non-crystalline InGaZnO$_{4}$, H atom (of a hydroxyl; nearest O at 0.990 and 1.62 Å; its O has Zn at 1.98 Å (which has 4 O), In at 2.32 Å (6 O), In at 2.37 Å (7 O)) at interstitial H (charge -1; as a hydroxyl; nearest metals In at 2.6 Å, Zn at 2.6 Å, Ga at 2.7 Å, In at 2.7 Å and In at 2.7 Å) / r2SCAN (remark: such values missed their lab check, which had only other elements; a learned potential made the glass; metals trap two of the electrons, and in HSE06 such forms are almost never as stable as charge +1) / ²H NMR quadrupolar coupling parameter C_Q 0.209 MHz / quadrupolar asymmetry 0.04